First-principles data

Crystal  Space group  Case  Method  Energy per atom referenced to the I4/mcm structure [meV per atom]
cubic BaZrO3  Pm-3m  started as Pm-3m  DFT-PBEsol  1.27